When orthorhombic MnFeCoSn (Pmmm) (lattice fixed to that of MnCoRuSn) is calculated with PBEsol+SOC, the density of states within about 0.2 eV of the Fermi level is 1.288 states/eV per atom, the largest spin moment on one atom is 3.002 μB and the largest orbital moment on one atom, in size is 0.043 μB.